First-principles data

Formula	Symmetry	System	observed	Method	Remark	Result
NiRuSrSi₂ (100) surface	I-4m2	4.0 Å thick film	-	r2SCAN meta-GGA	-	electronic density of states near the Fermi level (within about 0.2 eV) 0.365 states/eV per atom
NbWNi2Ge2	Pmn21	-	-	r2SCAN meta-GGA	-	cell volume per atom 14 Å³ per atom
Pd₅Mn₂Mg	C2/m	Ag_Pd center (next to 2 Mg, 4 Mn and 6 Pd), 1 out of 20	-	r2SCAN+rVV10	doubtful: it includes the strain energy of another functional's geometry	substitution energy 0.8 eV
Pd₂LaMg₁₀	P-1	neutral Mg_Pd center, supercell size: 26 atoms	-	DFT (PBEsol)	doubtful: it relaxed to a cell whose proportions differ from the given one's by over 8%	electronic density of states near the Fermi level (within about 0.4 eV) 0.517 states/eV per atom
HfAg	P4/nmm	(001) surface, 19.6 Å film	-	GAM	-	surface energy per unit area 3.3 J/m²
Hf₂B₃	Cmcm	-	-	r2SCAN meta-GGA	-	a-axis length 3.475 angstrom; b-axis length 20.11 angstrom; c 3.170 angstrom; ρ 11.67 g/cc; average nearest-neighbor distance ⟨dNN⟩ 2.101 angstrom; separation of the closest pair of atoms 1.824 angstrom
Cu₂CaS₂ (11-20) surface	P-3m1	15.4 Å thick film	-	HSE06 hybrid DFT	-	average nearest-neighbor distance ⟨dNN⟩ 2.437 angstrom; geometric slab thickness excluding atomic radii 13.87 angstrom; separation of the closest pair of atoms 2.258 angstrom
TaCs₂Br₆	P-3m1	-	-	DFT (PBEsol)	-	bulk modulus B 12 GPa
HfZrTi2S8	C2/m	sheet, 2 layers	-	r2SCAN meta-GGA	-	calculated bandgap 0.7 eV
Ni₂SmGe₂	I4/mmm	Ga_Ge center, 1 out of 10	-	SevenNet-l3i5 (machine-learned potential)	-	substitution energy 0.3 eV
SrCuInSe3	P21/m	-	-	HSE06 hybrid DFT	-	calculated maximum gap around the Fermi energy 1.096 eV; calculated electronic gap between occupied and empty levels 1.096 eV
CuNi (001) surface	I4₁/amd	15.7 Å thick film	-	HLE17	-	electronic density of states near the Fermi level (within about 0.2 eV) 0.836 states/eV per atom; spin polarisation in the vicinity of the Fermi level -45.99 %; maximum atom-resolved spin moment 0.378 μ_B
Bi₂CdCa₂	Cmc2₁	Hg_Cd center, 1 out of 6	-	HSE06 hybrid DFT	doubtful: it includes the strain energy of another functional's geometry	substitution energy 0.3 eV
GdCuGe	P63/mmc	-	-	DFT (PBEsol)	-	bulk modulus B 94 GPa
Bi₂Sc₂Sb₂Te₉	-	neutral Sb_Sc center (site 1 of 2) in a sheet, supercell size: 30 atoms	-	MS1	doubtful	electron affinity (EA) 4.2 eV
Sn₂ZrHf₅Ge	Amm2	-	-	DFT (PBEsol)	-	electronic density of states near the Fermi level (within about 0.4 eV) 0.486 states/eV per atom; mixing enthalpy with respect to P-62m Hf₆Sn₂Ge and P-62m Zr₆Sn₂Ge 12.75 meV atom⁻¹
Nb5Mo	P4/mmm	Mn substituting for Nb (site 1 of 3), 1 in 20	-	OFR2	doubtful: it includes the strain energy of another functional's geometry	substitution energy 0.0 eV
BiF₃ (110) surface	Cmcm	13.7 Å thick film	-	optPBE-vdW	doubtful: it includes the strain energy of another functional's geometry	surface energy per unit area 0.5 J/m²
PdGeS₂Se	C2/m	-	-	DFT-LDA	-	calculated maximum gap around the Fermi energy 0.908 eV; calculated electronic gap between occupied and empty levels 0.908 eV
Mn₂GeI₆	-	two-dimensional crystal	-	DFT (PBEsol)	-	maximum atom-resolved spin moment 4.478 μ_B
Pd₆FeW	P4/mmm	-	-	HSE06 hybrid DFT	doubtful: the run may have ended in a false, metastable or unconverged electronic or spin state	electronic density of states near the Fermi level (within about 0.4 eV) 0.535 states/eV per atom; spin polarisation in the vicinity of the Fermi level -36.20 %
Sn₃Y₆N₂	I4/mmm	-	-	r2SCAN meta-GGA	-	formation energy per atom -1.3 eV atom⁻¹
Al₈CuRu₃	C2/m	-	-	r2SCAN meta-GGA	-	a-axis length 9.962 angstrom; b-axis length 8.352 angstrom; c 4.443 angstrom; ρ 5.845 g/cc; average nearest-neighbor distance ⟨dNN⟩ 2.573 angstrom; mean bond length at the Cu site for 14-fold coordination 2.803 angstrom
TlBeBr₃ (001) surface	C2/m	5.4 Å thick film	-	HSE06 hybrid DFT	-	calculated bandgap 4.8 eV
Ba2CdZnO2S2	P3m1	(11-20) surface, 10.2 Å film	-	HSE06 hybrid DFT	-	average nearest-neighbor distance ⟨dNN⟩ 2.210 angstrom; geometric slab thickness excluding atomic radii 8.587 angstrom; separation of the closest pair of atoms 1.838 angstrom
Fe₃Mn	P4/mmm	-	-	PBEsol+DMFT	-	maximum dynamically screened moment of a d shell in the paramagnetic state 1.789 μ_B; instantaneous d-shell moment (maximum over sites) 2.594 μ_B
rutile-type IrO₂	-	Re_Ir center, 1 out of 8	-	WC	-	electronic density of states near the Fermi level (within about 0.4 eV) 0.466 states/eV per atom; spin polarisation in the vicinity of the Fermi level -1.57 %; maximum atom-resolved spin moment 0.132 μ_B
W₂NbC₃	P-6m2	N_C center (next to 6 W), 1 out of 12	-	DFT (PBEsol)	-	electronic density of states near the Fermi level (within about 0.4 eV) 0.304 states/eV per atom
high-pressure clinoenstatite (MgSiO₃)	-	-	MgSiO3 (enstatite, Pbca): band gap = 8.8 eV (300 K, normal-incidence specular reflectance)	DD-RSH-CAM	-	calculated maximum gap around the Fermi energy 9.169 eV; calculated electronic gap between occupied and empty levels 9.169 eV
Pb₄STe₂Se	C2/m	-	-	HSE12	-	calculated bandgap 1.1 eV
Pb₇Se₆Te	P-1	neutral V_Pb center (site 4 of 4), 28-atom supercell, referenced to the pure elements	-	HSE06 hybrid DFT	doubtful: it includes the strain energy of another functional's geometry	formation energy E_f 2.5 eV
Sn₂Au₂SrBa	Imm2	-	-	PET-MAD-S 1.6 (machine-learned potential)	-	bulk modulus B 45 GPa